DFT results

## Ni2CuIn2 (11-20) [P3m1], 4.2 Å thick layer
r2SCAN+rVV10 results
density of states within about 0.2 eV of the Fermi level: 0.656 states/eV per atom

## MgHf2Ni4Al [P-3m1]
r²SCAN results
density of states within about 0.2 eV of the Fermi level: 0.605 states/eV per atom

## TiMoSn [I4/mmm], (110) surface, 8.9 Å film
r²SCAN results
density of states within about 0.2 eV of the Fermi level: 0.910 states/eV per atom

## GeSi6C [R3m]
HSE06 results
density of states within about 0.2 eV of the Fermi level: 0.021 states/eV per atom